We ran GGA-PBEsol on a neutral Ni antisite on the Ge site (next to 4 Hf, 4 Ni and 1 Pd) in HfPdNi2Ge2 (P4mm, no. 99) (24-atom cell, from the pure elements) and found that its formation energy is 0.67 eV.
When a neutral Y vacancy in YAgMg (P31m) (27-atom cell) is calculated with r2SCAN meta-GGA, the density of states within about 0.4 eV of the Fermi level is 0.762 states/eV per atom.
When a (0001) surface slab of LiHg3 (about 7 Å thick) is calculated with DFT-LDA (remark: doubtful), the density of states within about 0.2 eV of the Fermi level is 0.447 states/eV per atom.
We ran DFT-LDA on ZrCuSiAs(100) surface (P4/nmm, no. 129) (3.6 Å film) and found that its theoretical band gap is 0.00 eV.
When tetragonal perovskite SrRuO3 (I4/mcm, no. 140) is calculated with GGA-PBEsol (remark: doubtful: it includes the strain energy of another functional's geometry), the formation energy is -2.01 eV per atom.
We ran GGA-PBE on Ta3Nb3AsP5 (Cm, no. 8) (remark: doubtful: it includes the strain energy of another functional's geometry) and found that its formation energy is -0.92 eV per atom.
We ran r2SCAN+D3(BJ) on a 2D slab of NbWSe4 (C2/m, no. 12) (1 layer) and found that its mean distance to the nearest neighbour is 2.545 Å, its height between the outermost atoms is 3.394 Å, its lattice constant a is 3.390 Å and its lattice constant b is 5.868 Å.
We ran PET-MAD-S 1.6 (machine-learned potential) on a neutral vacancy on the N sublattice in Nb2CN (Pmm2, no. 25) (32-atom cell, from the pure elements) and found that its formation energy is 3.75 eV.
When a 2D slab of WSSe (R3m, no. 160) (1 layer) is calculated with PBE+D3(BJ), the cleavage energy is 0.58 J/m².
When Al6P3As2Sb(100) surface (C2, no. 5) (18.0 Å film) is calculated with HSE03, the electron affinity is 4.37 eV.
We ran GGA-PBEsol on Ta5NbN6(10-10) surface (P-62m, no. 189) (4.5 Å film) and found that its surface energy is 3.64 J/m².
When InGaAl4P4As2 (C2, no. 5) is calculated with r2SCAN meta-GGA, the lattice constant a is 5.616 Å, the lattice constant b is 16.78 Å and the lattice constant c is 5.617 Å.
We ran r2SCAN meta-GGA on a neutral Co-on-Si antisite (site 3 of 3) in Ru2Co3Si5 (P4/mmm) (40-atom cell) and found that its density of states within about 0.4 eV of the Fermi level is 0.293 states/eV per atom, its spin polarisation near the Fermi level is -6.99 %, its net spin moment of the cell is 12.77 μB and its largest spin moment on one atom is 1.622 μB.
When the (010) surface of PtNiSi2 (Pmn21) (10.8 Å film) is calculated with GGA-PBE, the mean distance to the nearest neighbour is 2.349 Å, the distance between the film's outermost nuclei is 9.710 Å and the shortest distance between two atoms is 2.299 Å.
We ran GGA-PBEsol on ZrTiCo2Sb2 (P-4m2, no. 115) and found that its volume is 17.3 Å³ per atom.
When the (001) surface of tetragonal LaC2 (I4/mmm) (9.8 Å film) is calculated with r2SCAN meta-GGA, the density of states within about 0.2 eV of the Fermi level is 0.383 states/eV per atom.